Computed values

Within SCAN, magnesium tin nitride (space group P3m1, trigonal) (remark: doubtful: it includes the strain energy of another functional's geometry) is found to have an E_f of -0.34 eV atom⁻¹.
Within r2SCAN+rVV10, LaSbO3 (space group P21/m) (remark: doubtful: it includes the strain energy of another functional's geometry) is found to have an E_f of -2.69 eV atom⁻¹.
Within WC, 2H-germanium carbide (wurtzite-type initial configuration) (remark: doubtful: it includes the strain energy of another functional's geometry) is found to have an E_f of 0.43 eV atom⁻¹.
Within PET-OMat-S (machine-learned potential), Al2AsIn2N5 (space group R3m, rhombohedral) is found to have an E_f of -0.24 eV atom⁻¹.